Relaxed structures from a DFT study of randomly placed F atoms on C sites in TaC (Fm-3m); 12.0 per 100 lattice sites, or 24% of the C sites

They can include metastable forms, forms that only their symmetry keeps from distorting, and reference structures, such as a clean host or a free molecule. Many lattices were held, and may come from another functional. Learned potentials proposed many of the starting structures, and made any amorphous part.

A periodic cell (79 C, 25 F and 104 Ta atoms), relaxed in PBEsol with the lattice free:
208
Lattice="6.781 -9.0209 6.7798 -11.2203 -6.7446 -0.0532 4.5157 -6.8794 -11.4471" pbc="T T T"
F -2.801 -13.904 -9.957
F -0.024 -10.705 -9.955
F -1.115 -12.609 -9.427
C -4.463 -15.912 -9.261
C -4.447 -11.409 -9.248
Ta -2.439 -11.125 -9.182
C 2.258 -9.244 -9.165
Ta 4.583 -9.179 -9.173
Ta 2.458 -11.436 -9.13
C 4.472 -6.898 -9.113
Ta -4.616 -13.676 -8.968
Ta 0.006 -8.882 -9.024
Ta 2.277 -7.127 -8.855
Ta 0.483 -13.624 -8.789
F -1.346 -14.792 -8.29
Ta -2.093 -18.08 -7.084
Ta 0.226 -15.935 -7.083
C -6.696 -11.403 -6.981
C -2.153 -11.387 -6.99
Ta 2.362 -9.234 -7.022
Ta -2.292 -9.121 -7.021
C 0.022 -9.12 -7.022
Ta 4.532 -6.929 -6.997
C 2.351 -15.925 -6.927
Ta -4.456 -15.849 -6.914
C 4.611 -13.66 -6.914
Ta 6.817 -13.684 -6.893
Ta -4.436 -11.423 -6.895
C 2.366 -11.422 -6.884
Ta 4.574 -11.386 -6.901
C 6.833 -11.394 -6.941
C -4.451 -9.122 -6.917
Ta -0.006 -6.844 -6.918
Ta 2.421 -13.674 -6.806
C -4.412 -13.633 -6.849
Ta 0.138 -11.373 -6.767
C 4.562 -9.154 -6.83
C 0.144 -13.601 -6.742
Ta -2.158 -13.541 -6.704
C 2.313 -7.018 -6.69
Ta 2.258 -4.902 -6.651
Ta 0.188 -18.261 -4.959
Ta 0.031 -9.075 -5.015
Ta -2.179 -15.929 -4.884
Ta 9.144 -13.437 -4.914
Ta 6.92 -11.383 -4.871
Ta -6.707 -11.187 -4.882
Ta 2.359 -20.27 -4.792
Ta 4.45 -18.208 -4.814
C -2.054 -18.08 -4.817
C 2.348 -18.148 -4.761
Ta -2.224 -6.861 -4.779
Ta 0.066 -4.835 -4.79
C 0.137 -20.423 -4.746
Ta 2.445 -15.931 -4.698
C 4.513 -15.883 -4.712
Ta 6.558 -15.644 -4.676
Ta 4.523 -13.556 -4.67
Ta 2.285 -11.484 -4.66
Ta -2.177 -11.35 -4.714
C 4.604 -11.39 -4.743
C -4.488 -6.827 -4.69
C -4.271 -15.906 -4.611
Ta 11.022 -15.855 -4.582
C 2.271 -13.65 -4.612
Ta -4.235 -13.61 -4.645
C 6.858 -13.564 -4.612
C -2.146 -13.547 -4.596
Ta 0.06 -13.334 -4.647
C -4.477 -11.348 -4.647
C 0.06 -11.208 -4.629
Ta 4.84 -9.326 -4.643
C -6.649 -9.074 -4.614
Ta -4.582 -9.08 -4.599
C -0.063 -6.952 -4.605
Ta 2.035 -6.729 -4.484
C 2.255 -4.597 -4.502
F 7.364 -17.578 -4.404
Ta -8.731 -9.182 -4.355
F 0.026 -15.396 -4.262
F 4.316 -6.628 -4.273
F 2.806 -8.701 -4.249
F 8.871 -15.414 -4.049
F -1.706 -9.21 -3.885
F 0.513 -9.089 -2.897
F -1.802 -15.343 -2.82
Ta -1.321 -18.137 -2.749
F -6.885 -11.55 -2.553
Ta 4.42 -11.348 -2.637
Ta 0.26 -20.447 -2.485
Ta 2.234 -18.105 -2.514
C 4.519 -18.096 -2.471
Ta -4.352 -6.79 -2.542
C -6.699 -6.747 -2.46
C 2.268 -15.87 -2.417
Ta 4.47 -15.93 -2.398
C 6.801 -15.808 -2.394
Ta 6.505 -13.699 -2.386
Ta 2.337 -13.596 -2.396
C 4.444 -13.631 -2.38
C -4.472 -13.506 -2.389
F 7.787 -11.982 -2.432
Ta -0.017 -11.438 -2.387
Ta -4.237 -11.29 -2.436
C 2.251 -11.3 -2.376
C -2.181 -11.174 -2.356
C -4.471 -9.069 -2.378
Ta -4.644 -15.661 -2.344
Ta -2.242 -13.343 -2.315
C -8.932 -9.094 -2.285
C 4.535 -9.127 -2.291
Ta -6.687 -8.829 -2.291
C 2.28 -6.873 -2.279
C -2.182 -6.781 -2.337
Ta 1.936 -4.668 -2.28
Ta 0.179 -15.957 -2.199
Ta 0.018 -6.753 -2.216
F 9.112 -13.986 -2.107
Ta 4.5 -6.979 -2.079
Ta -2.3 -4.631 -2.085
Ta 2.472 -9.086 -2.023
Ta -2.364 -8.908 -1.973
Ta -0.005 -2.054 -2.011
F -2.806 -16.855 -1.567
F -1.728 -18.741 -0.816
Ta 6.627 -11.351 -0.641
F 4.529 -11.129 -0.514
Ta -6.457 -6.66 -0.407
Ta -4.523 -4.566 -0.423
C 4.509 -15.916 -0.182
Ta 4.498 -13.838 -0.203
C 2.243 -13.639 -0.177
Ta -4.443 -13.467 -0.155
C 6.807 -13.533 -0.167
Ta 2.016 -11.412 -0.245
Ta -4.573 -9.264 -0.237
Ta 0.267 -18.127 -0.134
C -0.044 -15.894 -0.117
Ta 2.266 -15.865 -0.125
C -4.51 -15.81 -0.051
Ta 0.007 -13.613 -0.081
C -2.208 -13.531 -0.077
C -4.477 -11.317 -0.142
C -0.008 -11.325 -0.097
Ta -8.961 -9.295 -0.146
C -6.765 -9.069 -0.115
C -6.707 -4.515 -0.099
Ta -2.163 -11.308 -0.047
Ta -2.032 -6.769 -0.012
C 0.044 -6.838 0.017
Ta 2.221 -6.801 -0.03
C 2.282 -4.629 -0.038
Ta -2.003 -2.488 0.036
Ta -2.297 -15.61 0.135
Ta -6.704 -11.349 0.105
C 2.319 -9.165 0.086
Ta 0.063 -9.074 0.149
C -2.308 -9.01 0.107
Ta 4.547 -8.829 0.087
C 4.511 -6.758 0.058
C -2.264 -4.587 0.065
Ta 0.05 -4.593 0.071
C 0.095 -2.272 0.082
F -9.339 -6.865 0.166
F -3.027 -17.877 0.684
F -4.865 -7.523 0.919
F 5.851 -11.37 1.196
F 3.578 -12.202 1.262
Ta -6.931 -9.205 1.997
Ta 0.022 -15.866 2.093
Ta 2.176 -13.697 2.088
C 0.067 -13.578 2.11
C -2.243 -15.823 2.186
Ta -4.48 -15.532 2.228
C -4.42 -13.482 2.182
Ta -2.152 -13.49 2.2
Ta -4.422 -11.354 2.184
C -6.706 -11.298 2.178
C -2.192 -11.289 2.191
Ta -0.03 -11.303 2.207
Ta -2.117 -9.063 2.238
C 0.068 -9.073 2.255
Ta 2.314 -8.986 2.283
C 4.538 -8.916 2.312
C -2.051 -6.814 2.308
Ta 0.08 -6.842 2.275
C 2.307 -6.799 2.277
Ta 4.504 -6.749 2.301
C 0.057 -4.578 2.284
Ta 2.255 -4.572 2.321
Ta 4.503 -10.972 2.681
F 5.115 -13.007 2.784
F 7.141 -11.87 2.842
C 2.346 -13.541 4.24
Ta -2.212 -15.785 4.251
C -4.4 -11.28 4.341
C -2.154 -13.551 4.432
Ta 0.081 -13.555 4.382
Ta -2.178 -11.279 4.426
C 0.055 -11.302 4.434
Ta 2.288 -11.257 4.437
C -4.387 -15.722 4.543
Ta -4.387 -13.549 4.481
Ta 0.056 -9.062 4.465
Ta 4.562 -8.954 4.49
C 4.565 -6.677 4.476
C 2.303 -9.025 4.596
C 4.55 -11.255 4.704

A periodic cell (79 C, 25 F and 104 Ta atoms), relaxed in PBEsol with the lattice free:
208
Lattice="-11.3782 -0.0126 -6.678 -4.5925 9.0287 8.9898 4.6233 9.0619 -9.0076" pbc="T T T"
C -6.736 8.95 -13.48
Ta -4.736 8.788 -13.062
Ta -8.911 6.685 -11.157
Ta -4.556 6.659 -11.176
C -8.906 9.007 -11.18
Ta -6.79 8.981 -11.154
C 0.043 9.056 -11.214
Ta -8.922 11.238 -11.215
C -6.729 11.17 -11.168
C -6.739 6.666 -11.119
Ta -2.128 8.779 -11.041
Ta -4.66 11.21 -11.024
F -6.38 4.166 -9.079
Ta -9.252 4.501 -8.973
C -9.045 6.733 -8.961
C -4.545 6.764 -8.974
Ta -2.222 6.754 -9.026
Ta -6.804 6.934 -8.952
C -2.234 8.928 -8.98
C 2.324 9.049 -9.007
Ta 0.146 9.09 -9.045
C -9.038 11.277 -8.953
C -6.852 13.537 -9.008
Ta -9.045 9.014 -8.905
C -6.838 9.01 -8.921
Ta -4.575 8.976 -8.947
Ta -6.839 11.209 -8.899
C -4.53 11.271 -8.917
Ta -9.046 13.543 -8.905
Ta -2.356 10.988 -8.613
Ta -2.667 8.887 -6.906
C -6.77 2.307 -6.784
Ta -9.037 2.451 -6.785
Ta -2.575 4.326 -6.754
C -4.657 4.439 -6.798
C -9.087 4.498 -6.761
Ta -9.056 6.698 -6.787
C 2.502 6.774 -6.772
Ta 2.482 9.048 -6.779
C 2.562 11.298 -6.783
F -1.535 11.857 -6.837
C -11.308 2.244 -6.705
C -6.852 6.748 -6.727
Ta -4.68 6.717 -6.748
Ta 0.463 6.838 -6.715
C -9.148 8.988 -6.731
Ta -6.872 9.015 -6.7
C -4.707 9.006 -6.706
Ta -9.165 11.245 -6.684
C -6.888 11.265 -6.702
Ta -4.664 11.278 -6.713
Ta 0.53 11.252 -6.745
C -9.128 13.484 -6.744
Ta -6.806 13.501 -6.694
C -4.672 13.578 -6.673
Ta -8.922 15.572 -6.74
Ta -6.807 4.529 -6.597
Ta -2.605 13.742 -6.571
C -6.825 15.842 -6.605
F -0.753 5.203 -6.481
F -1.448 7.493 -6
F -1.034 9.788 -5.948
F -8.157 0.768 -5.451
Ta -11.166 6.519 -4.774
Ta -2.32 11.541 -4.777
Ta -6.73 2.426 -4.685
Ta -9.1 8.97 -4.67
F -2.78 8.96 -4.706
Ta -6.887 6.712 -4.578
Ta 0.474 8.994 -4.569
C 0.21 11.404 -4.571
Ta -11.363 2.191 -4.467
C -11.297 4.409 -4.533
Ta -9.084 4.453 -4.494
C -6.824 4.514 -4.516
C -2.3 4.488 -4.519
Ta -2.612 6.494 -4.497
C -9.087 6.664 -4.507
C -4.664 6.747 -4.458
C 0.324 6.771 -4.532
C -9.15 11.246 -4.508
C -4.532 11.215 -4.464
Ta -11.401 11.269 -4.451
Ta -6.899 11.3 -4.494
C -11.411 13.489 -4.52
Ta -9.179 13.531 -4.535
C -6.861 13.503 -4.453
C -2.253 13.631 -4.481
C -9.194 15.743 -4.501
C -4.538 2.251 -4.425
Ta -4.586 4.453 -4.447
Ta 0.069 4.615 -4.427
C -7.008 8.992 -4.401
Ta -4.893 9.032 -4.391
Ta -4.567 13.318 -4.428
Ta -0.004 13.538 -4.368
Ta -7.104 15.585 -4.442
F -4.86 15.658 -4.418
Ta -11.347 15.733 -4.238
F -12.335 7.678 -3.539
F -7.805 1.154 -3.256
F -1.448 7.74 -3.262
F -1.21 9.918 -3.199
F -12.865 5.486 -2.922
F -10.069 8.233 -2.841
F -2.497 11.654 -2.61
Ta -9.171 11.5 -2.454
Ta -6.851 4.535 -2.434
Ta 0.276 11.307 -2.369
Ta -11.446 13.459 -2.381
Ta 0.013 15.814 -2.387
C -2.253 2.282 -2.253
Ta 0.007 2.261 -2.275
Ta -11.245 4.189 -2.271
Ta -2.252 4.512 -2.261
C 0.013 4.557 -2.317
Ta 0.174 6.759 -2.282
C 0.009 13.493 -2.272
Ta -4.351 2.252 -2.197
C -9.071 4.219 -2.175
C -4.577 4.446 -2.185
Ta -9.027 6.284 -2.21
Ta -4.556 6.667 -2.178
C -4.534 8.999 -2.195
Ta -6.632 9.354 -2.187
C -11.404 11.292 -2.161
Ta -4.666 11.291 -2.226
C -6.877 11.388 -2.179
C -9.129 13.531 -2.22
Ta -6.794 13.556 -2.18
C -4.5 13.559 -2.242
Ta -2.24 13.823 -2.238
C -6.747 15.77 -2.211
C -2.244 15.879 -2.248
Ta -11.716 9.242 -2.111
F -7.587 7.612 -1.998
Ta -4.491 15.826 -2.024
F -11.146 6.404 -1.887
Ta -2.516 8.864 -1.908
F -6.681 2.408 -1.685
F -8.822 9.594 -1.675
Ta -4.275 4.46 -0.085
C -2.194 4.507 -0.055
Ta -0.009 4.456 -0.113
C 0.02 6.743 -0.114
C -0.067 11.192 -0.099
F -9.341 11.356 -0.072
Ta -0.06 13.264 -0.09
Ta -4.479 13.518 -0.129
Ta -0.224 0.211 -0.027
Ta -2.228 2.264 -0.01
C -9.166 6.708 -0.006
Ta -13.738 9.018 -0.04
C -11.385 8.989 -0.04
Ta -0.054 9.032 -0.018
C -6.882 9.095 0.046
C -13.76 11.282 0.043
C -4.511 11.301 0.034
C -2.249 13.517 -0.047
Ta -8.855 13.737 0.012
Ta -2.448 15.795 0.018
F 0.033 15.993 -0.049
C -4.562 2.253 0.069
Ta -9.396 4.476 0.083
C -4.604 6.701 0.054
C -13.761 6.76 0.071
Ta -2.313 6.757 0.067
Ta -6.825 6.95 0.085
Ta -4.592 8.989 0.052
C -2.334 8.992 0.127
Ta -11.657 11.106 0.075
Ta -6.576 11.335 0.081
C -6.717 13.557 0.082
C -4.566 15.812 0.109
F -6.702 4.181 0.169
Ta -11.531 6.788 0.238
Ta -2.326 11.234 0.186
Ta -9.127 8.82 0.25
F -5.123 4.816 1.979
Ta -2.114 4.412 2.08
Ta -9.228 6.757 2.146
Ta -11.229 9.047 2.069
C -6.907 6.803 2.247
Ta -4.654 6.965 2.242
Ta -2.174 13.546 2.177
F -14.174 8.549 2.314
Ta -6.934 9.075 2.293
C -4.605 9.082 2.289
Ta -2.402 9.113 2.269
Ta -4.599 11.159 2.277
C -6.883 11.263 2.26
C -2.341 11.274 2.26
C -9.139 8.964 2.412
Ta -9.16 11.224 2.441
C -2.293 13.546 4.448
Ta -6.713 6.773 4.463
C -4.668 6.785 4.474
C -6.857 9.058 4.541
Ta -4.665 9.087 4.54
C -2.442 9.071 4.54
Ta -6.827 11.369 4.492
C -4.61 11.351 4.482
Ta -2.379 11.361 4.464
Ta -2.635 6.906 4.616
F -11.004 8.559 4.629
Ta -8.926 9.216 4.584
Ta -6.883 8.939 6.774
C -4.619 9.023 6.8

A periodic cell (79 C, 25 F and 104 Ta atoms), relaxed in PBEsol with the lattice free:
208
Lattice="-0.0094 -9.0731 9.0747 -4.5376 9.0289 9.0352 -13.5751 -2.2553 -2.2418" pbc="T T T"
C -13.544 -2.278 0.03
C -9.044 -2.285 0.002
Ta -11.36 -2.245 -0.022
Ta -9.106 -0.187 -0.035
C -11.371 -0.063 -0.037
C -2.227 0.008 0.043
Ta -13.487 -4.573 0.106
Ta -13.623 -0.032 0.239
Ta -4.546 -0.015 0.151
F -7.261 -1.746 1.663
Ta -6.981 0.333 1.929
Ta -9.217 -2.247 2.246
Ta -2.106 -0.023 2.229
C -9.076 0.069 2.211
C -2.254 2.122 2.186
C -13.449 -4.569 2.281
C -8.892 -4.422 2.271
Ta -11.229 -4.309 2.3
Ta -13.525 -2.292 2.307
C -2.109 -2.307 2.302
C -11.332 -2.221 2.266
C -13.559 -0.006 2.317
Ta -11.27 -0.022 2.254
Ta -4.162 -2.365 2.378
Ta -9.104 2.322 2.457
Ta -6.653 -4.79 2.805
F -15.727 2.318 2.845
F -6.196 -2.829 2.898
F -6.052 -0.622 3.5
Ta -2.206 2.064 4.433
C -4.547 2.194 4.386
Ta -6.805 2.804 4.379
C -9.082 -6.706 4.48
Ta -13.452 -4.562 4.459
C -11.236 -4.521 4.502
Ta -9.046 -4.502 4.536
C -13.474 -2.269 4.511
Ta -11.178 -2.236 4.521
C -8.917 -2.213 4.483
C -15.709 0.015 4.511
Ta -13.533 0.043 4.51
C -11.263 0.004 4.513
Ta -9.147 0.006 4.521
C -2.16 -0.045 4.522
C -13.606 2.203 4.513
Ta -11.353 2.244 4.471
C -9.067 2.286 4.5
Ta -13.609 4.259 4.527
Ta -4.634 4.491 4.512
C -13.555 -6.802 4.582
C -2.178 -4.521 4.618
Ta -0.105 -4.536 4.556
C -4.39 -2.302 4.583
Ta -2.144 -2.248 4.589
Ta -4.265 -0.053 4.593
C -15.814 4.542 4.618
Ta -11.395 -6.798 4.75
Ta -4.34 -4.541 4.666
Ta -6.753 -2.338 4.811
F -6.96 0.757 5.022
Ta -15.832 2.222 4.977
Ta -4.194 2.256 6.41
F -6.345 2.514 6.404
Ta -9.323 2.401 6.532
Ta -8.986 -6.694 6.599
Ta -11.241 -4.457 6.607
Ta -11.395 4.605 6.569
Ta -13.4 -2.299 6.659
Ta -9.012 -2.331 6.718
Ta -4.397 -2.308 6.657
C -2.138 -2.252 6.732
C -11.213 -2.244 6.739
F -13.482 -9.176 6.831
Ta -11.089 -9.063 6.797
C -9.033 -9.023 6.815
Ta -6.969 -8.971 6.773
C -6.77 -6.765 6.784
Ta -13.511 -6.572 6.8
Ta -4.521 -6.613 6.795
C -13.43 -4.468 6.751
C -9.01 -4.536 6.805
Ta -2.179 -4.536 6.846
C -15.715 -2.313 6.801
Ta -15.47 -0.229 6.835
C -13.413 -0.039 6.762
Ta -11.256 -0.015 6.791
C -8.968 0.022 6.762
C -4.483 0.01 6.76
Ta -2.205 0 6.812
Ta -13.507 2.269 6.832
C -11.355 2.303 6.763
C -13.563 4.541 6.772
C -9.087 4.55 6.834
C -4.502 4.491 6.798
Ta -15.748 4.562 6.804
Ta -6.772 4.692 6.795
Ta -9.075 6.65 6.796
C -11.312 -6.776 6.857
C -2.24 -6.823 6.877
Ta -6.74 -4.531 6.88
C -4.449 -4.505 6.88
C -6.673 -2.336 6.939
Ta -6.695 -0.277 6.943
Ta -18.068 6.561 6.858
Ta -13.546 6.754 6.92
F -7.833 2.173 7.862
F -5.055 2.11 8.283
F -15.315 -4.111 8.695
Ta -11.239 6.977 8.698
Ta -1.922 -2.135 8.784
Ta -15.775 2.212 8.788
F -9.832 3.064 8.834
F -3.336 3.385 8.82
C -6.845 -8.983 8.923
Ta -8.974 -0.273 8.88
Ta -13.524 -0.029 8.897
Ta -11.564 -7.081 9.003
C -13.648 -6.885 9.015
Ta -2.487 -6.93 9.034
Ta -6.611 -6.788 8.99
C -4.553 -6.846 9.049
F -9.258 -6.618 9.033
Ta -13.328 -4.569 9.017
C -6.71 -4.54 9.03
Ta -8.842 -4.387 9.01
C -9.057 -2.344 9.002
Ta -11.223 -2.132 8.974
F -4.683 -1.91 9.05
C -11.213 -0.027 9.046
Ta -11.555 2.022 9.049
Ta -13.719 4.531 9.047
Ta -6.83 6.85 9.025
Ta -4.573 -4.721 9.096
Ta -6.916 -2.307 9.128
Ta -15.85 -2.062 9.052
C -6.701 -0.047 9.095
C -15.796 0.052 9.075
Ta -4.445 0.228 9.113
C -13.629 2.216 9.095
C -15.797 4.472 9.082
C -6.787 4.492 9.058
Ta -4.722 4.801 9.134
C -4.54 6.809 9.079
Ta -8.835 4.795 9.158
C -9.07 6.864 9.155
F -11.078 -4.927 9.275
Ta -6.66 2.19 9.523
F -11.107 4.989 9.705
F -8.683 1.539 9.839
F -3.158 -3.286 9.933
Ta -13.467 -2.52 10.82
Ta -2.18 -4.924 11.106
F -15.638 2.325 11.108
C -9.106 -4.565 11.245
Ta -6.82 -4.549 11.23
C -11.26 -2.388 11.187
Ta -6.587 -0.094 11.24
Ta -13.39 -6.806 11.275
C -11.299 -6.817 11.256
C -6.847 -6.698 11.286
C -13.612 -4.602 11.33
Ta -9.012 -2.394 11.298
Ta -16.007 -0.206 11.343
C -4.433 -0.164 11.337
Ta -11.194 -0.089 11.262
C -11.184 2.156 11.268
Ta -13.284 2.515 11.299
Ta -6.709 4.422 11.347
C -4.44 4.461 11.339
Ta -4.549 -6.763 11.355
C -4.564 -4.632 11.353
C -15.683 -2.261 11.386
C -6.804 -2.288 11.394
F -14.013 0.474 11.438
C -8.958 4.48 11.408
Ta -11.365 -4.534 11.509
Ta -4.481 2.226 11.518
Ta -15.779 -4.326 11.644
Ta -4.734 -2.42 11.62
C -6.762 2.143 11.577
Ta -9.022 2.327 11.691
F -2.611 -3.266 12.271
F -12.689 -1.04 12.561
Ta -9.206 -0.101 13.187
Ta -11.067 -2.275 13.534
F -6.897 -0.408 13.524
C -11.376 -4.464 13.58
Ta -9.108 -4.522 13.552
Ta -6.857 -2.699 13.647
C -9.008 -2.299 13.575
Ta -4.318 -0.1 13.592
C -15.864 0.023 13.596
Ta -11.24 2.126 13.61
C -4.571 2.187 13.617
C -4.564 -2.315 13.673
Ta -16.045 -2.189 13.7
Ta -13.741 0.284 13.704
C -8.991 2.132 13.725
Ta -6.762 2.378 13.697
F -13.803 -2.566 13.796
F -8.645 -0.162 15.266
C -11.315 -2.188 15.659
Ta -4.534 2.274 15.674
Ta -4.528 -2.329 15.819
C -15.847 -2.275 15.873
C -6.802 -2.219 15.852
C -4.54 0.007 15.924
Ta -6.596 -0.013 16.067
